DFT results

At the GGA-PBE level, RuV3O6 (space group R3m) shows a ΔE_f of -1.67 eV/atom.
At the PBE+D3(BJ) level, BaPb2Bi2 (space group P-3m1) (remark: doubtful: the gap is so narrow that the bands may be crossed or inverted) shows a calculated min. direct gap of 0.421 eV.
At the LDA level, IrInBi (space group F-43m) shows an electronic density of states near the Fermi level (within about 0.2 eV) of 0.445 states/eV per atom and an average Fermi velocity of 6.976 10⁵ m/s.
At the r²SCAN level, ZnCd2Hg3S3Te3 (space group Cm) (-1% (001) biaxial strain) shows a length of lattice vector a of 7.494 Å, a b lattice parameter of 13.00 Å, a unit-cell edge length c of 7.557 Å, a density ρ of 6.552 g/cm^3, a ⟨d_NN⟩ of 2.533 Å and a minimum distance from Te to its nearest neighbors of 2.605 Å.